DFT results

With PBE, we obtain for monoclinic O4SiTi (space group P2) (biaxially strained by +2% in the (010) plane) (remark: doubtful) a mean electron effective mass of 6.15 m_e.